r2SCAN+rVV10 run on Fm-3m MgO(100) on R-3m Bi2GeTe4(0001) finished: interface separation energy = 0.318 J/m^2, shortest interatomic distance across the interface = 3.37 Å, interface dipole = -0.406 eV
r2SCAN+rVV10 run on hexagonal TaS2(0001)/bcc Ta(110) interface finished: interface separation energy = 2.93 J/m^2, shortest interatomic distance across the interface = 2.44 Å, contact potential difference Φ(film) − Φ(substrate) = 1.12 eV
r2SCAN+rVV10 run on F-43m ZnSe(110) on Pnma CsPbBr3(010) finished: interface separation energy = 0.412 J/m^2, shortest interatomic distance across the interface = 2.55 Å, interface dipole = 0.228 eV
r2SCAN+rVV10 run on cubic AlAs(100)/orthorhombic FeP2(101) interface finished: interface separation energy = 2.28 J/m^2, shortest interatomic distance across the interface = 2.32 Å, interface dipole = 0.823 eV
r2SCAN+rVV10 run on cubic NaCl(100)/hexagonal BeO(10-10) interface finished: interface separation energy = 0.326 J/m^2, shortest interatomic distance across the interface = 2.32 Å, interface dipole = -0.634 eV
r2SCAN+rVV10 run on cubic GaP(100)/tetragonal ZrO2(100) interface finished: interface separation energy = 1.44 J/m^2, shortest interatomic distance across the interface = 1.89 Å, interface dipole = 1.49 eV
r2SCAN+rVV10 run on hexagonal BN(0001)/rhombohedral Sr2NBr(10-14) interface finished: interface separation energy = 0.326 J/m^2, shortest interatomic distance across the interface = 3.17 Å, interface dipole = -0.377 eV
r2SCAN+rVV10 run on hexagonal Nb5N6(0001)/cubic PbSe(111) interface (remark: this method failed a lab check: work of separation) finished: interface separation energy = 1.64 J/m^2